{"formula": "Hf in place of one Mo atom 4.1 Å below the Si-terminated Mo3Si(110) surface", "xc": "rev-vdW-DF2", "remark": "this method missed its lab check on pure metals", "substitution energy (Hf taken from solid Hf, Mo returned to solid Mo) [eV]": -0.15}
{"formula": "H interstitial near the amorphous Al2O3/amorphous InGaZnO4 interface", "case": "0.1 Å from interface 2 in a-Al2O3, bonded to 1 O for q = +1 and to 1 Ga for q = -1", "xc": "TASK", "remark": "one site in one model; one charge is only metastable; the H stays a proton, with its electrons on the stack's own atoms; its depth differs with its charge; the same calculation in HSE06 missed its lab check", "transition level above valence band of amorphous InGaZnO4 (+1/0) [eV]": 4.87}
{"formula": "the hcp Ru(0001) / C49 ZrSi2(001) junction", "case": "listed from the bottom up, matched at 17:4 surface cells, strained by up to 1.9%, each crystal's close-packed rows turned from the last one's by 11°", "xc": "r²SCAN + Landauer transport", "remark": "this method missed its lab check on sharp joins of pure metals; an idealized interface; may not be converged", "specific resistance [fΩ m²]": 3.68, "mean electron reflection probability (incident from the lower Ru) [%]": 88.9, "mean electron reflection probability (incident from the upper ZrSi2) [%]": 48.8, "Landauer conductance per area [×10¹⁵ S/m²]": 0.1872}
{"formula": "MoO(OH)Br2(ads) → MoO2Br2(ads) + H(ads) on the Mo(321) surface", "xc": "optB88-vdW//rev-vdW-DF2", "remark": "the same calculation in rev-vdW-DF2 missed its lab check", "activation barrier from the adsorbed reactant [eV]": 0.63}
{"formula": "the aqueous cleavage of the Si-O bond of SiF2-O in the ring SiF2O(SiH2O)4 (a cluster model of SiO2) by HF with H3O⁺", "case": "3 further explicit waters, etchant at 1 mol/L, its parts already together, associative path", "xc": "ωB97M-V/SMD//B3LYP-D4", "remark": "this method missed its lab check", "gas-phase electronic part of the Gibbs energy barrier at 25 °C [kJ/mol]": -17.1, "continuum solvation part of the Gibbs energy barrier at 25 °C [kJ/mol]": -6.4, "zero-point part of the Gibbs energy barrier at 25 °C [kJ/mol]": 15.6, "thermal enthalpy part of the Gibbs energy barrier at 25 °C [kJ/mol]": -3.0, "entropic (-TΔS) part of the Gibbs energy barrier at 25 °C [kJ/mol]": 64.5}
{"formula": "chlorine incorporated at one Si lattice site 1.9 Å beneath the TaSi2(10-12) surface (Si-terminated)", "case": "off-site relaxation of Cl", "xc": "rev-vdW-DF2", "remark": "this method missed its lab check on pure metals; a host atom moved far off its site; metastable, as a structure with a displaced host atom lies lower", "substitution energy (Cl taken from gaseous HCl minus ½ H2, Si returned to solid Si) [eV]": 1.73, "segregation energy (from the like site 4.2 Å deep, negative if this site is favored) [eV]": -1.39}
{"formula": "HCO* dissociation to CH* + O* over the Ru/Si-terminated CsCl-type RuSi(110) slab", "xc": "rev-vdW-DF2", "remark": "this method missed its lab check", "activation barrier from the adsorbed reactant [eV]": 0.98}
{"formula": "amorphous Al2O3 with 7.2 OH per 100 Å² of surface", "case": "reaction O-[C3H9Si]* + MoOCl4 → O-MoOCl3* + [C3H9Si]Cl at a full inhibitor layer of (dimethylamino)trimethylsilane (bound by SiMe3(NMe2) + H* → SiC3H9* + C2H7N; 2.7 per nm²), less one molecule per cell,, A = 1.11 nm² per cell", "xc": "r²SCAN+rVV10", "remark": "one patch of a glass that a learned potential made; the slab has a lower form", "Bader charge of the reacting O atom at the transition state [e]": -1.38, "Bader charge of the reacting Si atom at the transition state [e]": 2.91, "Bader charge of the reacting Mo atom at the transition state [e]": 2.50, "Bader charge of the reacting Cl atom at the transition state [e]": -0.65}
{"formula": "gaseous TiCl4(PMe3)", "case": "name: tetrachloro(trimethylphosphine)titanium", "xc": "ωB97M-V without VV10//ωB97X-D3(BJ)", "remark": "not checked against measurements", "mean static electronic polarizability [Å³]": 24.1}
{"formula": "bare Ru(0001)", "case": "reaction C3H7O* → C3H6 + O* + H* at a full inhibitor layer of isopropanol (bound by iPrOH → C3H7O* + ½ H2; 3.8 per nm²), 1.57 nm² cell", "xc": "RPBE//r²SCAN+rVV10", "remark": "r2SCAN+rVV10 missed its lab check on layers' densities and losses; other bonds change too; the products may lie far above their lowest places", "reaction energy (to the adsorbed products) [eV]": -0.44}
{"formula": "adsorbed RuCl2(CO)2 on Al-terminated RuAl(100)", "xc": "r²SCAN+rVV10//rev-vdW-DF2", "remark": "the same calculation in rev-vdW-DF2 missed its lab check", "formation energy (against Ru(s), CH4(g), H2O(g), HCl(g) and H2(g)) [eV]": -0.10}
{"formula": "CH3C(O)NCH(ads) → CH3C(O)NC(ads) + H(ads) on the Ir(111) surface", "xc": "rev-vdW-DF2", "remark": "not checked against measurements", "reaction energy (each species adsorbed separately) [eV]": -0.26}